At the transition-state theory on r2SCAN+rVV10 (no better than guessing on published processes) level, the initial uptake of tetrakis(dimethylamido)hafnium after the inhibitor bis(dimethylamino)dimethylsilane (100 Pa; a full layer wherever it stays) on bare Mo(110) versus amorphous HfO2 with 6.7 OH per nm² (precursor at 10 Pa) (remark: this method missed its lab check on sticking probabilities; first steps on ideal surfaces, not a film's selectivity; one patch of a glass that a learned potential made; the limits are for a further step that takes 1 s or no time; this approach missed its lab check on selectivity; uptake on HfO2 is rough; uptake on Mo(110) may be too high) shows a lower limit of log10 r_uptake(Mo(110)) − log10 r_uptake(HfO₂) at 150 °C of -10.5, a lower limit of log10 r_uptake(Mo(110)) − log10 r_uptake(HfO₂) at 250 °C of -8.3, a lower limit of log10 r_uptake(Mo(110)) − log10 r_uptake(HfO₂) at 350 °C of -6.8, an upper bound on log10 of the uptake-rate ratio, Mo(110) to HfO₂, at 150 °C of -5.3, an upper bound on log10 of the uptake-rate ratio, Mo(110) to HfO₂, at 250 °C of -4.0 and an upper bound on log10 of the uptake-rate ratio, Mo(110) to HfO₂, at 350 °C of -3.1.